{"compound": "clean GaN(10-10) surface", "system": "Cl atom (bonded to Ga of the surface) of reacted AlCl3 (split into AlCl2 (on Ga and N) and Cl (on Ga)), θ = 1.01 nm⁻²", "method": "r2SCAN on r2SCAN+rVV10 geometries", "remark": "other products may be lower", "Bader charge of Cl (ground state) [e]": -0.63, "Bader charge of Cl (with the core hole, counting its charge) [e]": 0.07, "adsorbate's gain of Bader electrons with the core hole (which overstates the charge transfer)": 0.27}